Computed values

Sn4CdMgSr2O12 (No. 146); HSE06 hybrid DFT; calculated Eg (with SOC): 3.75 eV; density: 6.13 g/cc; energy above the convex hull of competing phases: 53 meV atom⁻¹